Within r²SCAN+rVV10, Re₂O₃NF₂ [Pmmm] is found to have a crystal density of 7.01 g/cm^3, an E_compound − E_competing phases of 175 meV/atom, a cohesive energy of the solid of 5.38 eV atom⁻¹ and a Fermi-level density of states of 0.30 per eV per atom.

Within DD-RSH-CAM with spin-orbit coupling, chalcopyrite CaGeN₂ is found to have a calculated smallest vertical gap relative to the band gap E_g, both from DD-RSH-CAM of 0.00 eV.

Within PBEsol, Reuss's bound at 300 K, NaTmPb₂ [P4/mmm] is found to have a Reuss lower bound on the bulk modulus at T = 300 K from GGA-PBEsol of 32 GPa.

Within r2SCAN, LiRh [Pm3̄m] is found to have a crystal density of 7.58 g/cm^3, a cohesive energy of the solid of 3.44 eV atom⁻¹ and a Fermi-level density of states of 0.894 per eV per atom.

Within a learned potential, which relaxed it where DFT didn't, CaMg₄Tl₂Ge [P4/mmm] is found to have a volume of the structure optimised with an ML potential alone of 24.32 A^3/atom, an energy of formation from structural optimisation using only a machine-learning force field of -0.263 eV atom⁻¹ and an energy above hull (E_hull) from relaxation with only a machine learning interatomic potential of 42 meV/atom.

K₂Zn₂O₃ [P2₁/c] was studied in r²SCAN+rVV10, where its crystal density equals 4.18 g/cm^3, its E_compound − E_competing phases equals -1 meV/atom and its cohesive energy of the solid equals 3.55 eV atom⁻¹.

Si5H4 [Imma] was studied in r²SCAN+rVV10, where its mean atomic volume equals 15.5 A^3/atom.

PrPt [Cmcm] was studied in r²SCAN+rVV10 (remark: 4f moments left out), where its magnetic moment equals 0.00 Bohr magnetons per atom.

Within r²SCAN+rVV10, PbBiInS3 [P3m1] is found to have a formation energy per atom of -0.49 eV atom⁻¹.

Within r2SCAN, LiAl₃ [P6₃/mmc] is found to have a crystal density of 2.28 g/cm^3, an E_compound − E_competing phases of 39 meV/atom, a cohesive energy of the solid of 3.15 eV atom⁻¹ and a Fermi-level density of states of 0.32 per eV per atom.

Li₂LaIn [P6₃/mmc] was studied in r2SCAN, where its max. atomic moment equals 0.13 μB, its magnetization equals 0.07 T and its modulus of the electron spin polarization P(E_F) equals 31 %.

SrZnSn₂O₆ [R3] was studied in a calculation of effective masses (r²SCAN on HSE06's structure, without spin-orbit coupling), where its average hole effective mass equals 5.35 m₀, its electron density-of-states effective mass equals 0.36 m₀, its m*_e along the lightest axis equals 0.33 m₀, its m*_e along the heaviest axis equals 0.46 m₀, its energy of the next band above the CBM at the same k-point, relative to the CBM equals 3.76 eV and its density of states effective mass of holes m_dh equals 14.47 m₀.

Within r²SCAN+D4, Li3BiSe2Br2 [P3m1] is found to have a magnetic moment of 0.00 Bohr magnetons per atom.

AlHSe [P3m1] was studied in r²SCAN+rVV10, where its crystal density equals 2.80 g/cm^3, its E_compound − E_competing phases equals 52 meV/atom and its cohesive energy of the solid equals 3.46 eV atom⁻¹.

BaCdSbP [P4/nmm] (wavelength: 633, thickness: 10) was studied in PBEsol, from the optical spectrum, where its Drude plasma frequency equals 4.18 eV.

NbO₂Cl [P2₁/m] was studied in r²SCAN+rVV10, where its crystal density equals 3.65 g/cm^3, its E_compound − E_competing phases equals 16 meV/atom and its cohesive energy of the solid equals 5.96 eV atom⁻¹.

Within r²SCAN+rVV10, TlLuSe₂ [R3̄m] is found to have a frequency of the lowest-lying optic mode at the zone centre of 43 cm^-1 and a highest phonon frequency of 201 cm^-1.

Within r2SCAN, Na₂ZrTeO₆ [P2₁/c] is found to have a mean atomic volume of 11.9 A^3/atom.

AgNbCl₆ [P312] was studied in r²SCAN+rVV10, where its crystal density equals 3.58 g/cm^3, its E_compound − E_competing phases equals 2 meV/atom and its cohesive energy of the solid equals 3.58 eV atom⁻¹.

ZnSiSbAs [Cc] was studied in r²SCAN+rVV10, where its crystal density equals 5.01 g/cm^3, its E_compound − E_competing phases equals 38 meV/atom and its cohesive energy of the solid equals 3.21 eV atom⁻¹.

Within r²SCAN+rVV10, NaTh₂N₃ [Immm] is found to have a static dielectric constant ε_0 of 45.3.

antiperovskite La₃InN [Pm3̄m] was studied in PBEsol, where its ρ(300 K) equals 33.3 uOhm cm.

LiPt₃Cd₂ [P4/mmm] was studied in PBEsol, where its mean atomic volume equals 15.3 A^3/atom.

Na2VO2N [C2/c] was studied in r²SCAN+rVV10, where its formation energy per atom equals -1.89 eV atom⁻¹.